1. the reaction CCHCHC(C)CHC* → CCHCHCC* + CHC* on Rh(211): harmonic transition-state theory on RPBE//rev-vdW-DF2 lg(k$_{fwd}$/s⁻¹) at 200 °C 1.3, lg(k$_{fwd}$/s⁻¹) at 300 °C 3.4, lg(k$_{fwd}$/s⁻¹) at 400 °C 4.9, log10 of the backward rate constant in site⁻¹ s⁻¹ at 300 °C and unit coverages -1.6
2. Ir(CH$_2$CHCH$_2$)(CO)$_3$* → Ir(CH$_2$CHCH$_2$)(CO)$_2$* + CO* step on the Si-terminated IrSi(011) surface, indexed with b < a < c: harmonic transition-state theory on r2SCAN+rVV10//rev-vdW-DF2 (remark: the same calculation in rev-vdW-DF2 missed its lab check on barriers) lg(k$_{fwd}$/s⁻¹) at 200 °C 10.8, lg(k$_{fwd}$/s⁻¹) at 300 °C 11.4, lg(k$_{fwd}$/s⁻¹) at 400 °C 11.8, log10 of the backward rate constant in site⁻¹ s⁻¹ at 300 °C and unit coverages 5.1, log10 of the reactive sticking coefficient at 300 °C 0.0
3. chlorine loss from adsorbed MoCl$_3$ (MoCl$_3$* → MoCl$_2$* + Cl*) on the Mo/Si-terminated (110) slab of tetragonal MoSi$_2$: harmonic transition-state theory on RPBE//rev-vdW-DF2 (remark: no saddle, and the path may rise further) lg(k$_{fwd}$/s⁻¹) at 200 °C 11.7, lg(k$_{fwd}$/s⁻¹) at 300 °C 11.8, lg(k$_{fwd}$/s⁻¹) at 400 °C 11.9, log10 of the backward rate constant in site⁻¹ s⁻¹ at 300 °C and unit coverages 10.8
4. the reaction CH3CH* → CH2CH* + H* on Si-terminated MnP-type RhSi(011) (axes b < a < c): harmonic transition-state theory on rev-vdW-DF2 (remark: this method missed its lab check on barriers) lg(k$_{fwd}$/s⁻¹) at 200 °C 4.7, lg(k$_{fwd}$/s⁻¹) at 300 °C 6.1, lg(k$_{fwd}$/s⁻¹) at 400 °C 7.1, log10 of the backward rate constant in site⁻¹ s⁻¹ at 300 °C and unit coverages 6.5
5. RuH(PF$_2$)(PF$_3$)$_2$(a) → Ru(PF$_2$)(PF$_3$)$_2$(a) + H(a) on the Ru(0001) facet: harmonic transition-state theory on RPBE//rev-vdW-DF2 lg(k$_{fwd}$/s⁻¹) at 200 °C 10.8, lg(k$_{fwd}$/s⁻¹) at 300 °C 11.2, lg(k$_{fwd}$/s⁻¹) at 400 °C 11.6, log10 of the backward rate constant in site⁻¹ s⁻¹ at 300 °C and unit coverages 11.3
6. ring → chain transition of a C6 cluster adsorbed on the silicon-terminated (10$\bar{1}$2) face of TaSi$_2$, chain-C6: a chain of bare carbon atoms, ring-C6: a ring of bare carbon atoms: harmonic transition-state theory on optB88-vdW//rev-vdW-DF2 (remark: the same calculation in rev-vdW-DF2 missed its lab check on barriers; the surface itself rearranges) lg(k$_{fwd}$/s⁻¹) at 200 °C 6.9, lg(k$_{fwd}$/s⁻¹) at 300 °C 8.1, lg(k$_{fwd}$/s⁻¹) at 400 °C 8.9, log10 k$_r$ (s⁻¹) for the reverse reaction at 300 °C -1.3
7. reaction H2* → 2 H* on Ir(111) precovered with 2.5 (MeCp) per nm², 1.61 nm² cell: harmonic transition-state theory on rev-vdW-DF2 (remark: this method missed its lab check on clean surfaces' barriers; the saddle is mainly another motion than the bond's breaking) lg(k$_{fwd}$/s⁻¹) at 200 °C 7.1, lg(k$_{fwd}$/s⁻¹) at 300 °C 7.7, lg(k$_{fwd}$/s⁻¹) at 400 °C 8.2, log10 of the backward rate constant in site⁻¹ s⁻¹ at 300 °C and unit coverages 3.8, log₁₀ of the reaction probability per gas-surface collision at 300 °C, without blocking by the layer -4.0
8. elementary step RuH(PF$_3$)$_3$* + * → RuH(PF$_3$)$_2$* + PF$_3$* on Al-terminated RuAl(100): harmonic transition-state theory on r2SCAN+rVV10//rev-vdW-DF2 (remark: the same calculation in rev-vdW-DF2 missed its lab check on barriers; only an estimate, as no saddle converged) lg(k$_{fwd}$/s⁻¹) at 200 °C 4.5, lg(k$_{fwd}$/s⁻¹) at 300 °C 6.0, lg(k$_{fwd}$/s⁻¹) at 400 °C 7.1
9. the reaction SiF2I* → SiF2* + I* on Si/Ti-terminated C54-TiSi2(131) (axes a < b < c): harmonic transition-state theory on r2SCAN+rVV10//rev-vdW-DF2 (remark: the same calculation in rev-vdW-DF2 missed its lab check on barriers) lg(k$_{fwd}$/s⁻¹) at 200 °C 12.1, lg(k$_{fwd}$/s⁻¹) at 300 °C 12.2, lg(k$_{fwd}$/s⁻¹) at 400 °C 12.3, log10 of the backward rate constant in site⁻¹ s⁻¹ at 300 °C and unit coverages 6.9
10. the reaction CH2CO* → CHCO* + H* on W(110): harmonic transition-state theory on optB88-vdW//rev-vdW-DF2 (remark: the same calculation in rev-vdW-DF2 missed its lab check on barriers) lg(k$_{fwd}$/s⁻¹) at 200 °C 8.0, lg(k$_{fwd}$/s⁻¹) at 300 °C 8.9, lg(k$_{fwd}$/s⁻¹) at 400 °C 9.5, log10 of the backward rate constant in site⁻¹ s⁻¹ at 300 °C and unit coverages 2.5, log10 of the reactive sticking coefficient at 300 °C 0.0
11. H–N bond cleavage in adsorbed NH on Mo(321), leaving H* and N*: harmonic transition-state theory on RPBE//rev-vdW-DF2 lg(k$_{fwd}$/s⁻¹) at 200 °C 3.6, lg(k$_{fwd}$/s⁻¹) at 300 °C 5.2, lg(k$_{fwd}$/s⁻¹) at 400 °C 6.4, log10 of the backward rate constant in site⁻¹ s⁻¹ at 300 °C and unit coverages 1.8
12. AlH$_2$(N(CH$_3$)$_3$)(a) → AlH(N(CH$_3$)$_3$)(a) + H(a) on Al$_3$Ti (110) with Al termination: harmonic transition-state theory on optB88-vdW//rev-vdW-DF2 (remark: the same calculation in rev-vdW-DF2 missed its lab check on barriers) lg(k$_{fwd}$/s⁻¹) at 200 °C 8.8, lg(k$_{fwd}$/s⁻¹) at 300 °C 9.6, lg(k$_{fwd}$/s⁻¹) at 400 °C 10.2, log10 of the backward rate constant in site⁻¹ s⁻¹ at 300 °C and unit coverages 11.2